Calculated properties

At the r²SCAN+rVV10 level, neutral antisite Al on the Y sublattice (AlY) in AlSc2Y [P4/mmm, No. 123] (calculated in a cell of 32 atoms) shows a density of states within about 0.4 eV of the Fermi level of 1.143 states/eV per atom.
According to DFT-PBEsol, Ga2Mg4Sr [Cmmm, No. 65] has a density of states within about 0.4 eV of the Fermi level of 0.412 states/eV per atom.
At the DFT (LDA) level, a neutral vacant In site (VIn) in InY3O [P63/mmc, No. 194] (calculated in a cell of 30 atoms) shows a density of states within about 0.4 eV of the Fermi level of 0.988 states/eV per atom.
At the r²SCAN+SOC level, Al-site Sn (SnAl) in AlRu4Sc2Mg [P4/mmm, No. 123] (on 1 of 4 sublattice sites) shows a density of states within about 0.4 eV of the Fermi level of 0.956 states/eV per atom.
According to DFT-PBEsol, Ga2Pd2MgCa [P-3m1, No. 164] (remark: doubtful) has a density of states within about 0.4 eV of the Fermi level of 0.428 states/eV per atom.
According to DFT-HSE06, a neutral Sb-on-Sr antisite in Sr2PdPt3Sb4 [P-4m2] (30-atom cell) has a density of states within about 0.4 eV of the Fermi level of 0.367 states/eV per atom.
At the r²SCAN+SOC level, Ga3Ti7Hf3Sb3 [P-62m, No. 189] shows a density of states within about 0.4 eV of the Fermi level of 0.687 states/eV per atom.
According to rev-vdW-DF2, PS2 [P-3m1] has a density of states within about 0.4 eV of the Fermi level of 0.362 states/eV per atom.